Calculated properties

Calculations on SnNi₅ in C2/m with r2SCAN yield an energy of formation of 0.0 eV/atom.
With r2SCAN, we obtain for AgCuMg₂ in Fm3̄m an energy of formation of -0.1 eV/atom.
With r2SCAN, we obtain for Zn₆Ir₂Mg in R3̄m an energy of formation of -0.2 eV/atom.
With r²SCAN+rVV10, we obtain for AgSbSe₂ in C2/c an energy of formation of -0.2 eV/atom. In experiments on AgSbSe2 (Fm-3m), the formation enthalpy is -91 kJ/mol (298 K, EMF).